{"compound": "Be2 Ga1 Ge2 N5", "space_group": "C222₁", "method": "r2SCAN", "shear modulus [GPa]": 143, "Young's modulus [GPa]": 349}
{"compound": "MnP-type IrSi", "space_group": "Pnma", "method": "r2SCAN+rVV10", "shear modulus [GPa]": 100, "Young's modulus [GPa]": 264}
{"compound": "Li3Ga3N4", "space_group": "R3m", "method": "r2SCAN", "shear modulus [GPa]": 104, "Young's modulus [GPa]": 247}
{"compound": "Y2Zr5O13", "space_group": "P-1", "method": "r2SCAN", "shear modulus [GPa]": 98, "Young's modulus [GPa]": 254}
{"compound": "O4 S1 Zn5", "space_group": "Cmc2₁", "method": "r2SCAN", "shear modulus [GPa]": 41, "Young's modulus [GPa]": 111}
{"compound": "Cs2Li7Sb3", "space_group": "R3m", "method": "r2SCAN+rVV10", "shear modulus [GPa]": 11, "Young's modulus [GPa]": 25}
{"compound": "B1 Ca2 Ni14", "space_group": "P4₂/mnm", "method": "r2SCAN", "shear modulus [GPa]": 78, "Young's modulus [GPa]": 200}
{"compound": "Ni1 Ti1 Zn2", "space_group": "F4̄3m", "method": "r2SCAN", "shear modulus [GPa]": 54, "Young's modulus [GPa]": 144}
{"compound": "Ni1 O6 V2", "space_group": "C2/m", "method": "r2SCAN+U+rVV10", "shear modulus [GPa]": 54, "Young's modulus [GPa]": 139}
{"compound": "La2W2O9", "space_group": "P-1", "method": "r2SCAN", "shear modulus [GPa]": 43, "Young's modulus [GPa]": 112}
{"compound": "B2 Co3 Pa1", "space_group": "P6/mmm", "method": "r2SCAN", "shear modulus [GPa]": 143, "Young's modulus [GPa]": 361}
{"compound": "Nb6 O21 Sr7", "space_group": "R3̄", "method": "r2SCAN", "shear modulus [GPa]": 74, "Young's modulus [GPa]": 189}
{"compound": "Cu1 O6 Sc3", "space_group": "R3", "method": "r2SCAN", "shear modulus [GPa]": 84, "Young's modulus [GPa]": 217}
{"compound": "TiTaSb3S4", "space_group": "P1", "method": "r2SCAN+D4", "shear modulus [GPa]": 16, "Young's modulus [GPa]": 41}
{"compound": "O6 Si1 Sr2 Zr1", "space_group": "Fm3̄m", "method": "r2SCAN", "shear modulus [GPa]": 120, "Young's modulus [GPa]": 300}
{"compound": "TiTaMo4", "space_group": "P4/mmm", "method": "r2SCAN", "shear modulus [GPa]": 103, "Young's modulus [GPa]": 269}
{"compound": "Cr1 F6 K2 Na1", "space_group": "Fm3̄m", "method": "r2SCAN+U", "shear modulus [GPa]": 31, "Young's modulus [GPa]": 78}
{"compound": "In1 Nb2 S4", "space_group": "R3̄m", "method": "r2SCAN+rVV10", "shear modulus [GPa]": 34, "Young's modulus [GPa]": 85}
{"compound": "MgCuGa2", "space_group": "Cmcm", "method": "r2SCAN", "shear modulus [GPa]": 46, "Young's modulus [GPa]": 116}
{"compound": "Cr1 Ni1 Pt2", "space_group": "P4/mmm", "method": "r2SCAN", "shear modulus [GPa]": 113, "Young's modulus [GPa]": 289}
{"compound": "Ca1 Ga2 Te4", "space_group": "I4̄", "method": "r2SCAN", "shear modulus [GPa]": 8, "Young's modulus [GPa]": 22}
{"compound": "Pd3Pb3Bi4", "space_group": "P4/m", "method": "r2SCAN", "shear modulus [GPa]": 17, "Young's modulus [GPa]": 48}
{"compound": "Au1 Cu3 O4", "space_group": "P6̄m2", "method": "r2SCAN", "shear modulus [GPa]": 49, "Young's modulus [GPa]": 134}
{"compound": "Ta6W5SnSb", "space_group": "P4mm", "method": "PBEsol", "shear modulus [GPa]": 62, "Young's modulus [GPa]": 166}